Simulation summary

| Crystal | Symmetry | System | Theory | Remark | Frequency of the lowest Γ-point optical mode (negative values denote imaginary frequencies) [1/cm] |
|---|---|---|---|---|---|
| monoclinic nitrogen dioxide | - | at 4 gigapascals | PET-MAD-S 1.6+D3(BJ) (machine-learned potential) | - | 77.88 |
| InGaAl2N4 | C2/m | at 4 gigapascals | PBE0 | - | 154.9 |
| AgCdVSO3 | P1 | on the lattice of AgZnVSO3 | r2SCAN meta-GGA | - | 48.74 |
| HfTa2CN2 | Immm | - | DFT (PBEsol) | doubtful: two programs disagree under PBEsol | 89.33 |